Computed values

| Formula | Symmetry | Case | experimental value | Theory | Workfunction [eV] |
|---|---|---|---|---|---|
| ordered W$_{0.5}$Mo$_{0.5}$Ni$_{2}$(100) slab | C2/m, #12 | 7.6-Å-thick slab | - | DFT-PBEsol | 5.26 |
| HfZrCN | P4/mmm | (110) surface, 9.2 Å film | - | DFT-PBE | 3.00 |
| fluorite-type CoSi2 | Fm-3m | (110) surface, 7.5 Å film | CoSi2 (Fm-3m): work function = 4.4 eV | DFT-PBE | 4.79 |
| NbAsP(100) slab | C2/m, #12 | 8.0-Å-thick slab | - | DFT-PBEsol | 4.62 |